Calculated properties

Calculations on a Ge vacancy (charge -1; spin moment 1 μB; 0.7 Å into the Si0.5Ge0.5 from the interface; nearest its centre are Ge at 2.0 Å, Ge at 2.0 Å and Si at 2.1 Å) in a stack of pseudomorphic Si0.5Ge0.5 on Si(001) with PBEsol on HSE06 geometries (remark: atoms' shifts narrowly missed their lab check; one small model of the interface; includes a wider rearrangement of the stack; atoms move off their sites) yield an initial-state contribution to the defect-induced Ge 2p binding-energy shift ΔE_B, averaged over 2 atoms at a distance of 2.0 Å from the defect center of -0.08 eV, an initial-state contribution to the defect-induced Si 2p binding-energy shift ΔE_B, averaged over 2 atoms at a distance of 2.1 Å from the defect center of -0.39 eV, a defect-induced initial-state Ge 2p CLS of a single atom at 3.5 Å from the centre of the defect of -0.04 eV, a defect-induced initial-state Ge 2p CLS of a single atom at 3.6 Å from the centre of the defect of -0.06 eV, a defect-induced initial-state Si 2p CLS of a single atom at 3.7 Å from the centre of the defect of -0.11 eV and a defect-induced initial-state Ge 2p CLS of a single atom at 3.7 Å from the centre of the defect of -0.22 eV.
With PBEsol on HSE06 geometries, we obtain for a Ge dangling bond (backed by three Ge) (charge -1; 0.3 Å into the amorphous GeO2 from the interface; nearest its centre are Ge at 0.0 Å, Ge at 2.5 Å and Ge at 2.6 Å) in a stack of GeO2 on (001) germanium (model 2) (remark: atoms' shifts narrowly missed their lab check; one small model of the interface) a defect-induced initial-state Ge 2p CLS of a single atom at 0.0 Å from the centre of the defect of -0.83 eV, a defect-induced initial-state Ge 2p CLS of a single atom at 2.5 Å from the centre of the defect of -0.45 eV, a change in Ge 2p binding energy on introducing the defect (initial-state model, single atom, lower in value of 2 kinds of site 2.6 Å from the defect centre) of -0.60 eV, an initial-state Ge 2p core-level shift (CLS) in binding energy due to the defect for a single atom at 2.6 Å from its centre (higher in value of 2 inequivalent sites there) of -0.46 eV, a defect-induced initial-state O 1s CLS of a single atom at 3.0 Å from the centre of the defect of -0.10 eV and a defect-induced initial-state O 1s CLS of a single atom at 3.5 Å from the centre of the defect of -0.21 eV.
Calculations on interstitial H (charge -1; 7.2 Å into the Si0.5Ge0.5 from the Si0.5Ge0.5/SiO2 interface at the channel's upper face; nearest its centre are H at 0.0 Å, Si at 1.6 Å and Si at 2.3 Å) in a stack of HfO2/SiO2/Si0.5Ge0.5(001) (channel strained to Si) with PBEsol on HSE06 geometries (remark: atoms' shifts narrowly missed their lab check; one small model of the interface; the alloy is an ordered stand-in) yield a defect-induced initial-state Ge 2p CLS of a single atom at 4.5 Å from the centre of the defect of -0.17 eV, a change in Si 2p binding energy on introducing the defect (initial-state model, single atom, lower in value of 2 kinds of site 4.5 Å from the defect centre) of -0.24 eV and an initial-state Si 2p core-level shift (CLS) in binding energy due to the defect for a single atom at 4.5 Å from its centre (higher in value of 2 inequivalent sites there) of -0.18 eV.